DFT results

Task: estimate the r2SCAN+rVV10 result for a neutral In atom on Si's site in clean silicon (001) 2×1 surface under an equibiaxial in-plane strain of +3.0% (2.51 nm² simulation cell) (remark: a bare dimer is flat rather than buckled in some state; on this stretched face a flat dimer may be lower; the reference has a trapped carrier, so it depends on that one's depth).
Answer: mean length of the In atom's bonds to the host (in the top atomic layer) 2.57 Å, mean length of the In atom's bonds to the host (in the third atomic layer (between the dimer rows)) 2.57 Å and mean length of the In atom's bonds to the host (in the sixth atomic layer) 2.56 Å